| formula | symmetry | case | functional | remark | result |
|---|---|---|---|---|---|
| β-Si3N4 | P63/m | interstitial Ti | r2SCAN with HSE06 band edges | a lower state may be missing; less sure for a partly filled d or f shell; a charge may not be stable; an unsure finite-size correction; the carriers may be the host's own; the host's gap may be too narrow | transition level above valence band (+3/+2) 0.14 eV; transition level below conduction band (+3/+2) 5.63 eV |
| H₃PO₄-mediated Si–N bond scission in the SiCN model cluster Si(CH₃)(NH₂)₂-NHSiH₃ in water | - | associative attack at 1 molar etchant, with 3 more water molecules included explicitly | PBE0-D3(BJ)/SMD//B3LYP-D4 | this method missed its lab check | Gibbs energy of the third intermediate relative to the separated reactants (adduct, 25 °C) -24.7 kJ/mol; Gibbs energy of the fourth transition state relative to the separated reactants (2 H transfers, 25 °C) -21.2 kJ/mol; Gibbs energy of the fourth intermediate relative to the separated reactants (adduct, 25 °C) -45.8 kJ/mol; Gibbs energy of the fifth transition state relative to the separated reactants (Si-N breaks, 25 °C) -28.9 kJ/mol; Gibbs energy of the product complex relative to the separated reactants (25 °C) -89.5 kJ/mol |
| rock-salt GaN co-doped with 8.33 at.% Zn and 8.33 at.% Zr (cation basis) | - | fully relaxed Ga₄₀Zn₄Zr₄N₄₈ supercell, one special quasi-random structure | DFT (r2SCAN) | the same calculation in r2SCAN+rVV10 missed its lab check | energy relative to the wurtzite phase 745.4 meV per formula unit |
| 4H-SiC/SiO₂ heterostructure formed on the polar faces | - | O atom (bonded to 1 H at 0.96 Å and 1 Si at 1.60 Å with an angle of 120°; 3.9 Å from the defect's centre; 3.4 Å into the amorphous SiO2 from the interface at the Si face (0001) of 4H-SiC) at interstitial H (charge -1; 4.7 Å into the amorphous SiO2 from the interface at the C face (000-1) of 4H-SiC) in a stack | HSE06 ΔSCF | atoms' shifts narrowly missed their lab check; one small model of the interface | core-level O 1s binding-energy shift (relative to the same atom without the defect) -0.59 eV |
| OH-terminated monoclinic HfO₂(001) (7.6 bridging OH nm⁻²) | - | band of the bend of OH bonded to two Hf (the 3rd highest in wavenumber of 5 such; 4 modes per cell) at the reacting site after the step O-H* + HfCl4 → O-HfCl3* + HCl, 1.1 nm² surface cell | DFT (PBEsol) | such values missed their lab check in r2SCAN+rVV10; the product may have lower forms | harmonic wavenumber (intensity-weighted mean) 769 cm-1 |
| low-density amorphous structure of InGaZnO₄ at 5.53 grams per cubic centimetre | - | In atom (bonded to 5 O; to 6 O without the defect; 2.57 Å from the defect) at an O vacancy holding two H (charge +2; as one H on metal and a hydroxyl; the missing O was bonded to 4 In; nearest metals In at 2.3 Å, In at 2.3 Å, In at 2.3 Å, In at 2.6 Å and Ga at 3.6 Å) | DFT (r2SCAN) | such values missed their lab check, which had only other elements; a learned potential made the glass | quadrupole coupling C_Q of ¹¹⁵In 334 MHz; field-gradient asymmetry η 0.41 |
| *SiCl₃I → *SiCl₂I + *Cl on CoSi₂(111) (Si-terminated) | - | - | r2SCAN+rVV10//rev-vdW-DF2 | not checked against measurements | reaction energy (each species adsorbed separately) -1.09 eV |
| hydroxylated α-quartz SiO₂(0001) surface with a geminal silanol density of 9.7 OH/nm² | - | etch step (*O)2Si(OH)2 + HCl(g) + H2O(g) → (*O)2SiCl(OH) + H2O(g) + H2O(g) (HCl replacing OH, with H2O as the proton's relay), 1.44 nm² supercell | r2SCAN+rVV10 | the saddle covers only a later part of the step | lower bound on the transition state's imaginary frequency 69 cm-1 |
| amorphous SiBCN with 8 at.% H (Si₂₈B₂₄N₅₄C₈H₁₀ model) | - | reaction B-C + HF → B-F + H-C of one molecule with one B-C bond, lowest of all such bonds tested | r2SCAN+rVV10 | barely checked against measurements; the glass is a bond-switching model; this glass's gap and easiest reactions may be those of defects; probably about 0.2 eV too low, to judge by coupled cluster on molecules; the molecule may have easier ways to react | transition-state energy (relative to the free gas and the empty glass) 0.05 eV |
| gaseous MoO2Me | - | name: methyldioxomolybdenum | ωB97X-D3(BJ) | - | zero-point energy 1.118 eV; lowest harmonic wavenumber 92 cm-1; highest harmonic wavenumber 3186 cm-1 |
| polar orthorhombic (Pca21) Hf0.5Zr0.5O2 with Sc on 6.25% of the cation sites and compensating vacancies on 1.56% of the O sites | - | (111) film at 0% biaxial strain, one quasi-random Hf15Zr15Sc2O63 cell, uniform polarization reversal with the polar and spacer layers swapping roles | r2SCAN+rVV10 | - | mean travel of the anions relative to the cations 0.543 Å; effective charge of an anion over its travel -1.96 e |
| the reaction Ru(tmm)(CO)3* + O* → Ru(CH2C(CH)CH2)(CO)3* + OH* on Ru(0001) precovered with 5.0 O per nm² | - | 1.59 nm² cell, tmm: trimethylenemethane | r2SCAN+rVV10//rev-vdW-DF2 | the same calculation in rev-vdW-DF2 missed its lab check on clean surfaces' barriers; the clean surface's cell may differ in width | energy of the transition state less that on the clean surface, both relative to the gas 1.44 eV |